Computed values

* gas-phase dissociative electron attachment e⁻ + Si(NMe2)2(OH) → Si(NMe2)(OH) + NMe2⁻: ωB97M-V//ωB97X-D3(BJ) (remark: not checked against measurements) thermochemical threshold energy at 0 K 1.24 eV
* CsCl-type NiAl(110) / 4 atomic planes of bcc Ta(110) / CsCl-type NiAl(110) junction, listed from the bottom up, matched at 4:6:4 surface cells, each crystal's close-packed rows turned from the last one's by 16° then 16°: DFT-PBEsol (remark: the same calculation in r2SCAN missed its lab check; an idealized interface) work of adhesion (between the Ta and the upper NiAl) 3.89 J/m²
* Sn(NMe2)4 adsorbed on bare rutile SnO2(110), coverage 0.78 per nm², intact: ωB97M-V//r²SCAN+rVV10 (remark: not checked against measurements; depends on the slab's thickness) adsorption energy (negative if bound) -3.44 eV
* aqueous cleavage of the Si-O bond of Si(OH)-O at a corner of the prism Si6O9, on the edge between its two triangles, whose other corners bear H (a cluster model of SiO2) by HF with H3O⁺, associative reaction path, 1 M etchant as a preformed complex, 3 added explicit waters: ωB97M-V/SMD//B3LYP-D4 (remark: this method missed its lab check) electronic energy of the reactant complex relative to the separated reactants -36.9 kJ/mol, electronic energy of the first transition state relative to the separated reactants (Si-F forms and H transfer) -10.9 kJ/mol, electronic energy of the intermediate relative to the separated reactants (adduct) -22.9 kJ/mol, electronic energy of the second transition state relative to the separated reactants (Si-O breaks and H transfer) 2.1 kJ/mol, electronic energy of the product complex relative to the separated reactants -55.1 kJ/mol
* aluminum and tantalum co-doped tetragonal-phase ZrO2 (P42/nmc), at 6.25% and 6.25% of cation sites, respectively, zero pressure, one Zr28Al2Ta2O64 SQS: DFT-PBEsol (remark: not checked against measurements) shortest edge of the pseudocubic cell 5.046 Å, middle edge of the pseudocubic cell 5.053 Å, longest edge of the pseudocubic cell 5.220 Å
* SiC (space group F-43m), V on Si's site at the antiphase boundary on (110), with an in-plane translation away from the ideal structure, q = +1: DFT-r2SCAN (remark: not checked against measurements) segregation energy (on the site nearest the fault plane, negative if bound) -0.119 eV, segregation energy (on the lowest site near the fault, negative if bound) -0.412 eV
* the reaction CHCHCHCHCH* → CHCHCHCCH* + H* on Co/Si-terminated CoSi(100): rev-vdW-DF2 (remark: this method missed its lab check) activation barrier from the adsorbed reactant 0.84 eV
* H/Ge(001)-(2×1) with ε∥ = +1.5%, reaction H* + H* → H2(g) (recombinative desorption) with one atom from each of two neighbouring top atoms that aren't dimerised (GeH-H and GeH-H), surface cell area 2.64 nm²: transition-state theory on r²SCAN+rVV10 (remark: this method missed its lab check on barriers; a lower path may exist) log10 of the rate constant of crossing the barrier in s⁻¹ (300 °C) -2.3, log10 of the rate constant of crossing the barrier in s⁻¹ (400 °C) 0.3, log10 of the rate constant of crossing the barrier in s⁻¹ (500 °C) 2.3
* O GB diffusion in fcc Cu (along the Σ3(111)[1-10] STGB): RPBE (remark: the same calculation in r2SCAN missed its lab check) activation energy including any defect formation (along [1-10]) 0.52 eV, activation energy including any defect formation (along [11-2]) 0.52 eV, activation energy in the easiest direction minus the bulk's 0.05 eV, activation energy in the easiest direction minus the bulk's, plus the segregation energy -0.03 eV
* otherwise unpassivated GaAs(110) surface, reaction CH3* + H* → CH4(g) (recombinative desorption) at two bonded surface atoms (Ga-CH3 and As-H), surface cell area 1.35 nm²: RPBE//r²SCAN+rVV10 (remark: not checked against measurements) reaction energy (to the separated products) -0.69 eV, reaction energy (to the adsorbed products, before desorption) -0.55 eV, desorption energy of the gaseous product -0.14 eV
* initially unpassivated nickel (111) surface with sulfur adsorbed to an areal density of 4.8 atoms/nm², reaction S(g) → S(surface), surface unit cell of 0.62 nm²: rev-vdW-DF2//r²SCAN+rVV10 (remark: r2SCAN+rVV10 missed its lab check; its electronic state is in doubt) mean reaction energy (from zero up to this coverage) -5.26 eV
* perovskite-phase SrTiO3 with 1 zinc substituted for titanium and 1 oxygen vacancy for every 4 formula units, most stable arrangement identified, unstressed, Cm (No. 8), pseudo-cubic frame a ≤ b ≤ c, mechanically clamped monodomain at 0 K: DFT-PBEsol (remark: the same calculation in r2SCAN+rVV10 missed its lab check; the cell is polar, so this may be a frozen ferroelectric's response; omits the quantum motion that keeps real SrTiO3 non-polar) mean static permittivity 105, static permittivity along a 58.6, static permittivity along b 142, static permittivity along c 115
* exchange reaction B(CH3)3(g) + Zn(C2H5)2(g) → B(CH2CH3)(CH3)2(g) + Zn(C2H5)(CH3)(g): transition-state theory with Eckart tunneling on ωB97M-V//ωB97X-D3(BJ) (remark: not checked against measurements) log10 of the reaction probability per collision (100 °C, high-pressure limit) -9.6, log10 of the reaction probability per collision (200 °C, high-pressure limit) -8.9, log10 of the reaction probability per collision (300 °C, high-pressure limit) -8.5, log10 of the reaction probability per collision (400 °C, high-pressure limit) -8.1
* CaTiO3 in the perovskite structure with 1 Y and 1 F substituting for Ti and O, respectively, per 8 f.u., most stable configuration found, fully relaxed, P1 symmetry, pseudocubic a ≤ b ≤ c, clamped single-domain values at 0 K: DFT-PBEsol (remark: the same calculation in r2SCAN+rVV10 missed its lab check; seems to include a switch that may be irreversible; the cell is polar, so this may be a frozen ferroelectric's response; r2SCAN+rVV10 overestimates undoped CaTiO3's permittivity) permittivity between fields of ±1 MV/cm (along a) 156, polarization induced by 1 MV/cm (along a, in the stiffer sense) 5.48 μC/cm², energy density stored at 1 MV/cm (along a, in the stiffer sense) 2.50 J/cm³, polarization induced by 1 MV/cm (along a, in the softer sense) 21.98 μC/cm², energy density stored at 1 MV/cm (along a, in the softer sense) 9.43 J/cm³
* amorphous InGaZnO4 (a-InGaZnO4), O atom (bonded to 1 In, 1 Ga and 1 Zn; 4.00 Å from the defect) at an O vacancy (charge 0; the missing O was bonded to 2 In, 1 Ga and 1 Zn; nearest metals In at 1.8 Å, Zn at 1.9 Å, Ga at 2.2 Å, In at 2.7 Å and Zn at 3.2 Å): DFT-r2SCAN (remark: such values missed their lab check; a learned potential made the glass) quadrupole coupling C_Q of ¹⁷O 4.28 MHz, field-gradient asymmetry η 0.76
* the gas-phase reaction In(iPr)3 → InH(iPr)2 + propene: PBE0-D3(BJ) (remark: not checked against measurements) reaction enthalpy at 298 K 90.2 kJ/mol, reaction entropy at 298 K and 1 bar 169 J/(mol K)
* gas-phase ion-pair formation e⁻ + WF5(NEtMe) → WF5⁻ + NEtMe⁺ (rearranged) + e⁻: r²SCAN-D4//ωB97X-D3(BJ) (remark: not checked against measurements) thermochemical threshold energy at 0 K 6.49 eV
* reaction SbO2(OH)(g) → SbO(OH)(g) + O(g): r²SCAN-D4//ωB97X-D3(BJ) (remark: not checked against measurements) bond dissociation energy at 0 K 2.35 eV
* interstitial H near the interfaces of the Hf0.5Zr0.5O2/SiO2 stack on Si(001), 1.0 Å into the Si from interface 1, the upper (001) face of Si against SiO2, bonded to 2 Si at charge +1, bonded to 1 Si at charge -1: HISS (remark: one site in one model; shallow levels aren't counted; its depth differs with its charge) stable charge with the Fermi level at the VBM of Si 1 e, stable charge with the Fermi level at the CBM of Si -1 e
* aqueous [Fe(C2H8N2)(H2O)4]²⁺, octahedral, quintet, ligand bound by 2 amine N; ligand, in any protonation state: ethylenediamine: B3LYP-D4/C-PCM with no outer waters highest harmonic wavenumber 3835 cm-1
* neutral Na atom interacting with a neutral Kr atom in vacuum, spin treatment: unrestricted, state: lowest found: scalar-relativistic r²SCAN expectation value of S² (0.2 Å apart) 3.75, expectation value of S² (0.25 Å apart) 3.75, expectation value of S² (0.3 Å apart) 3.75, expectation value of S² (0.35 Å apart) 0.75, expectation value of S² (0.4 Å apart) 0.75, expectation value of S² (0.45 Å apart) 0.75
* cubic zinc-blende AlN with 33.3% of the cations substituted by Ca and 16.7% by Ta, zero pressure, one Al24Ca16Ta8N48 SQS: r²SCAN+rVV10 volume per cation site 26.32 Å³
* Ruddlesden-Popper Sr3Ti2O7, (001) film clamped to the lattice of SrVO3, space group Ccce, the ideal Ruddlesden-Popper cell's axes a ≤ b: PBEsol on r²SCAN+rVV10 geometries (remark: not checked against measurements) mean Born effective charge of O along a -3.13 e, mean Born effective charge of O along b -3.13 e, mean Born effective charge of O along c -2.75 e
* the gas-phase dissociative ionization e⁻ + ScCl2(OiPr) → ScCl2⁺ + OiPr + 2 e⁻: B2GP-PLYP-D3(BJ)//ωB97X-D3(BJ) (remark: not checked against measurements) thermochemical threshold energy at 0 K 12.42 eV